Calculated properties

1. MoNi$_2$Cu (space group P4/mmm): PBEsol basal-plane ρλ 8.290 10⁻¹⁶ Ω m², bulk resistivity × MFP, c direction 9.192 10⁻¹⁶ Ω m², Hill-averaged Poisson ratio 0.331, longitudinal sound velocity v$_l$ (polycrystalline) 5.876 km/s, v$_t$ (polycrystal) 2.954 km/s, Debye temperature derived from elastic moduli 433.4 K
2. aurous bromide (AuBr) (space group I4$_1$/amd): PBEsol (remark: without LO-TO splitting) highest optical phonon frequency at Γ 243 cm⁻¹
3. Ta$_5$W$_3$N$_8$ (space group C2/m): HISS+SOC atomic volume 10.3 A^3/atom
4. WGe2 (space group I4/mmm), +1% uniaxial strain along [110]: r2SCAN average strain perpendicular to the loading direction -0.138 %
5. Cd3In2O6 (space group R3m): HSE06 atomic volume 14.9 A^3/atom
6. SiSn (space group P6$_3$mc): HSE06 calculated electronic band gap 0.94 eV
7. Cd$_2$Zn$_3$Te$_5$ (space group I$\bar{4}$m2): PET-OMat-S (machine-learned potential) (remark: without LO-TO splitting) highest optical phonon frequency at Γ 183 cm⁻¹
8. TiSi$_3$C$_4$ (space group P3m1), +1.6% uniaxial strain along [1-100]: PBEsol on HSE06 bands + spin-orbit coupling (remark: doubtful) directionally averaged electron mobility at 300 K 135.8 cm2/V·s, electron mobility parallel to the applied stress at 300 K 201.7 cm2/V·s, average μ$_e$ perpendicular to the stress direction at T = 300 K 102.9 cm2/V·s